{"formula": "monolayer NbOI2 in the NbOI2-type structure", "case": "biaxial strain: +4%, starting geometry for relaxation: polar", "xc": "DFT (r2SCAN)", "remark": "not checked against measurements", "2D stress along the metal–oxygen chain axis (tensile positive) [N/m]": 2.43, "2D stress along the halide-bridging axis, tensile taken as positive [N/m]": 2.58}